Calculated properties

surface reaction AlH(CH₃)₂* + RhF₆* ⟶ AlH(CH₃)₂F* + RhF₅* on the Al/Rh-terminated RhAl(110) slab
functional: r2SCAN+rVV10//rev-vdW-DF2
remark: this method puts whole depositions too far uphill; a bond is so stretched that an adsorbate may be little more than its pieces; a pose with a barely broken bond is lower
ΔE_rxn (species adsorbed separately): -4.00 eV

CH₃CH₂C(O)CHCCC* → CH₃CHC(O)CHCCC* + H* on Ir(211)
functional: rev-vdW-DF2
remark: not checked against measurements
ΔE_rxn (species adsorbed separately): -0.46 eV

AlN(101̄0) with adsorbed NH₂ (one per top Al) and H (one per top N), reaction N-H* + HfCl4 → N-HfCl3* + HCl (first ligand exchange), 0.93 nm² surface cell
functional: HSE06-D3(BJ)//r2SCAN+rVV10
remark: not checked against measurements; other bonds change too
E_rxn (separated products vs. separated reactants): -0.72 eV
reaction energy to the adsorbed product state, referenced to the separated reactants, before desorption: -2.03 eV
desorption energy of the gaseous product: 1.31 eV

amorphous SiO2 with 4.1 OH per nm², reaction O-H* + Mo(NtBu)2(NMe2)2 → O-Mo(NtBu)2(NMe2)* + HNMe2 (Mo(NtBu)2(NMe2)2 = bis(tert-butylimido)bis(dimethylamido)molybdenum) at a full inhibitor layer of bis(dimethylamino)dimethylsilane (bound by SiMe2(NMe2)2 + H* → SiC4H12N* + C2H7N; 2.1 per nm²), less one molecule per cell,, 1.45 nm² cell
functional: rev-vdW-DF2//r2SCAN+rVV10
remark: not checked against measurements; one patch of a glass that a learned potential made; the reference layer relaxed to a lower form; the slab has a lower form
reaction energy from the separated reactants to the adsorbed products: -0.99 eV
reaction energy including product desorption, relative to the separated reactants: -0.57 eV

splitting of CHC(CH)O* into co-products CHCO* and CH* on the (101̄5) face of ruthenium
functional: rev-vdW-DF2
remark: not checked against measurements
ΔE_rxn (species adsorbed separately): -0.55 eV

reaction ZrI4* + Si* → ZrI3* + SiI* on Si-terminated ZrSi2(021) (axes c < a < b)
functional: optB88-vdW//rev-vdW-DF2
remark: this method puts whole depositions too far uphill
ΔE_rxn (species adsorbed separately): -0.24 eV

CH₂NH* → CHNH* + H* on Co/Si-terminated CoSi₂(110)
functional: r2SCAN+rVV10//rev-vdW-DF2
remark: not checked against measurements
ΔE_rxn (species adsorbed separately): 0.15 eV

the reaction SiH3F* → SiH2F* + H* on Si-terminated hexagonal MoSi2(10-11)
functional: optB88-vdW//rev-vdW-DF2
remark: not checked against measurements; the surface itself rearranges; a pose with a barely broken bond is lower
ΔE_rxn (species adsorbed separately): -0.75 eV

reaction MoO(Cp)* → Mo(Cp)* + O* on Mo(110)
functional: r2SCAN+rVV10//rev-vdW-DF2
remark: this method puts whole depositions too far uphill
ΔE_rxn (species adsorbed separately): -0.08 eV

Si(100)-(2×1) with Cl-Si-Si-Cl surface dimers (one Cl per dimer atom), reaction Cl* + aniline → NHPh* + HCl, 1.18 nm² supercell
functional: HSE06-D3(BJ)//r2SCAN+rVV10
remark: not checked against measurements
reaction energy from the separated reactants to the adsorbed products: 0.08 eV
reaction energy including product desorption, relative to the separated reactants: 0.32 eV
desorption energy of the gaseous by-product: 0.24 eV

splitting of RhH(CO)₂* into co-products RhH(CO)* and CO* on the (111) face of rhodium
functional: rev-vdW-DF2
remark: this method puts whole depositions too far uphill
ΔE_rxn (species adsorbed separately): 0.01 eV

reaction CH₃CHCO* + O* → CH₂CHCO* + OH* on the Co(0001) surface
functional: RPBE//rev-vdW-DF2
remark: not checked against measurements
ΔE_rxn (species adsorbed separately): 0.24 eV

bare TiN(100) surface, reaction Zr(NMe2)4 → C8H23N4Zr* + H* (by C-H scission, on the surface's metal atoms; Zr(NMe2)4 = tetrakis(dimethylamido)zirconium), 1.16 nm² supercell
functional: r2SCAN+rVV10
remark: not checked against measurements
reaction energy from the separated reactants to the adsorbed products: -3.23 eV

splitting of Si(CH₃)₃* into co-products Si(CH₃)₂* and CH₃* on the (111) face of copper
functional: r2SCAN+rVV10//rev-vdW-DF2
remark: not checked against measurements
ΔE_rxn (species adsorbed separately): 0.70 eV

TaI₅* → TaI₄* + I* on the Si-terminated TaSi₂(101̄2) surface
functional: r2SCAN+rVV10//rev-vdW-DF2
remark: this method puts whole depositions too far uphill; the surface itself rearranges
ΔE_rxn (species adsorbed separately): -1.45 eV

CH₂NH₂* dissociation to CH₂NH* and H* on the Mo/N termination of β-Mo₂N(001)
functional: optB88-vdW//rev-vdW-DF2
remark: not checked against measurements; the program warned about an electronic state
ΔE_rxn (species adsorbed separately): -0.42 eV

bare tungsten(110), reaction [C4H10O3P]H* + Hf(NMe2)4 → [C4H10O3P]Hf(NMe2)3* + HNMe2 (Hf(NMe2)4 = tetrakis(dimethylamido)hafnium) at a full inhibitor layer of butylphosphonic acid (bound by BuPO3H2 → PC4H10O3* + ½ H2; 5.4 per nm²), less one molecule per cell,, 1.48 nm² supercell
functional: rev-vdW-DF2//r2SCAN+rVV10
remark: not checked against measurements; a chelated product may be lower; a product has no bond to the surface, and might desorb; the reference layer relaxed to a lower form
reaction energy from the separated reactants to the adsorbed products: 0.85 eV

reaction Al(iPr-amd)(C2H5)* → Al(iPr-amd)* + C2H5* on Al-terminated θ-CuAl2(001), iPr-amd: N,N'-diisopropylacetamidinate
functional: RPBE//rev-vdW-DF2
remark: this method puts whole depositions too far uphill
ΔE_rxn (species adsorbed separately): 0.23 eV

borophosphosilicate glass (BPSG) with 3 B and 2 P atoms per 14 Si atoms (Si₂₈B₆P₄O₇₅ cell), reaction B-O + HCl → B-Cl + H-O of one molecule with one B-O bond, lowest-lying among such bonds considered
functional: r2SCAN+rVV10
remark: this method missed its lab check on reaction energies; the glass is a bond-switching model; the attacked bond doesn't fully break
energy of reaction from the separated gas molecule and glass, negative when energetically favored: -0.51 eV

the reaction Al(CH3CH(CH2)CH3)Cl* → AlCl* + CH3CH(CH2)CH3* on Al-terminated Al3Ta(110)
functional: optB88-vdW//rev-vdW-DF2
remark: this method puts whole depositions too far uphill
ΔE_rxn (species adsorbed separately): 0.64 eV

amorphous Ta₂O₅ with 4.7×10¹⁴ OH/cm², reaction O-H* + Ru(C6H6)(chd) → O-Ru(chd)(C6H6·H)* (Ru(C6H6)(chd) = (benzene)(1,3-cyclohexadiene)ruthenium), 1.27 nm² supercell
functional: rev-vdW-DF2//r2SCAN+rVV10
remark: not checked against measurements; one patch of a glass that a learned potential made; the slab has a lower form
reaction energy with the products still adsorbed and the surface annealed, referenced to the separated reactants: -0.42 eV

reaction Ru(dmbd)(CO)3* → Ru(CO)3* + dmbd* on Ru/Si-terminated CsCl-type RuSi(110), dmbd: 2,3-dimethylbutadiene
functional: rev-vdW-DF2
remark: this method puts whole depositions too far uphill
ΔE_rxn (species adsorbed separately): -1.80 eV

CH₃C(O)NC* → CH₂C(O)NC* + H* on Ni(111)
functional: optB88-vdW//rev-vdW-DF2
remark: not checked against measurements
ΔE_rxn (species adsorbed separately): 0.81 eV

the reaction Pt(CH3)2(cod)* → Pt(CH2)(CH3)(cod)* + H* on Si-terminated PtSi(011) (axes b < a < c), cod: 1,5-cyclooctadiene
functional: optB88-vdW//rev-vdW-DF2
remark: this method puts whole depositions too far uphill
ΔE_rxn (species adsorbed separately): -0.69 eV

amorphous Al2O3 with 7.2 OH per nm², reaction Mo(CO)6 → Mo(CO)5* + CO at a full inhibitor layer of (dimethylamino)trimethylsilane (bound by SiMe3(NMe2) + H* → SiC3H9* + C2H7N; 2.7 per nm²), 1.11 nm² cell
functional: rev-vdW-DF2//r2SCAN+rVV10
remark: not checked against measurements; one patch of a glass that a learned potential made; the slab has a lower form
reaction energy from the separated reactants to the adsorbed products: 1.76 eV

the reaction SiHI* → SiH* + I* on Si-terminated IrSi(011) (axes b < a < c)
functional: r2SCAN+rVV10//rev-vdW-DF2
remark: not checked against measurements
ΔE_rxn (species adsorbed separately): 0.09 eV

amorphous TiO₂ with 4.1×10¹⁴ OH/cm², reaction O-H* + Ru(EtCp)(NC4H4) → O-Ru(EtCp)* + pyrrole (Ru(EtCp)(NC4H4) = (ethylcyclopentadienyl)(pyrrolyl)ruthenium), 1.46 nm² supercell
functional: r2SCAN+rVV10
remark: not checked against measurements; one patch of a glass that a learned potential made
reaction energy from the separated reactants to the adsorbed products: -1.44 eV
reaction energy including product desorption, relative to the separated reactants: -0.42 eV
net reaction energy with reactants and products at infinite separation and the surface annealed: -0.59 eV
desorption energy of the gaseous by-product: 1.02 eV

surface reaction AlH(CH₃)₂Cl_ads → AlH(CH₃)Cl_ads + CH₃_ads at the Al/Ir-terminated (110) surface of IrAl
functional: RPBE//rev-vdW-DF2
remark: this method puts whole depositions too far uphill; a bond is so stretched that an adsorbate may be little more than its pieces
ΔE_rxn (species adsorbed separately): -0.47 eV

SiCl₂CH₃* decomposition to SiClCH₃* + Cl* on the Si termination of C49-TiSi₂(021) in the a < c < b cell setting
functional: RPBE//rev-vdW-DF2
remark: not checked against measurements
ΔE_rxn (species adsorbed separately): -0.38 eV

reaction Ti(CH3)(Cp)* → Ti(Cp)* + CH3* on Si-terminated TiSi(210) (axes b < c < a)
functional: optB88-vdW//rev-vdW-DF2
remark: this method puts whole depositions too far uphill
ΔE_rxn (species adsorbed separately): 0.70 eV

amorphous Si₃N₄ surface with 4.3 NH₂ nm⁻² and 4.3 NH nm⁻², reaction SiMe3(NHSiMe3) → hmds* + H* (by N-H scission, opening one of the surface's Si-N bonds; SiMe3(NHSiMe3) = hexamethyldisilazane), 1.16 nm² supercell
functional: optB88-vdW//r2SCAN+rVV10
remark: not checked against measurements; its edge-sharing tetrahedra may be unusually reactive; one patch of a glass that a learned potential made; the slab has a lower form
reaction energy with the products still adsorbed and the surface annealed, referenced to the separated reactants: -0.22 eV

SiHN(CH₃)₂* -> SiN(CH₃)₂* + H* on δ-Ni₂Si(100) with Ni termination, in the b < a < c setting
functional: rev-vdW-DF2
remark: not checked against measurements
ΔE_rxn (species adsorbed separately): 0.23 eV